Computed values

Crystal; Symmetry; Case; Functional; Remark; Result
CaGa₂As₂ (calcium gallium arsenide); R3̄m, rhombohedral; V(Ga) defect, defect formation energy minimized over growth conditions; r2SCAN with HSE06 band edges; further charges may be stable; "E_form at the VBM (q = 0) 1.11 eV; E_form at the VBM (q = -1) 1.11 eV; E_form at the VBM (q = -2) 1.14 eV; E_form at the VBM (q = -3) 1.19 eV"
hexagonal gallium(II) sulfide; -; Cl(S) defect; HSE; -; "E(+1/0) - E_VBM 1.69 eV; E_CBM - E(+1/0) 0.64 eV; E(0/-1) - E_VBM 1.86 eV; E_CBM - E(0/-1) 0.47 eV"
La₂Ni₃Ru intermetallic; R3̄m, rhombohedral; (101̄1) face, Ni termination above La and, on the other side, La termination above Ni₂Ru; r²SCAN; -; "γ_avg 1.32 J/m^2; average of the principal surface stresses (mean of both faces, tension positive) 4.0 N/m"
Li2W2O7; P-1; Fe on Li's site, site 2i at 0.14 0.5 0.77; r2SCAN with HSE06 band edges; further charges may be stable; "E(+3/+2) - E_VBM 0.35 eV; E_CBM - E(+3/+2) 4.76 eV; E(+2/+1) - E_VBM 2.56 eV; E_CBM - E(+2/+1) 2.56 eV; E(+1/0) - E_VBM 4.22 eV; E_CBM - E(+1/0) 0.89 eV"